{"compound": "HZO", "space_group": "Pc, no. 7", "system": "Sc–vacancy defect pair (ScHf–VO), at an O site coordinated by 2 Hf and 1 Zr (mean distance 2.11 Å), magnetic moment 1 μB in charge state 0 and 0 μB in charge state -1, metastable configuration in charge state -1", "method": "DD-r2SCAN", "remark": "the host also self-traps holes; such values missed their lab check", "vertical photoluminescence energy for hole capture at charge -1 [eV]": 3.96, "vertical photoionisation energy for hole release from charge state 0 [eV]": 5.75}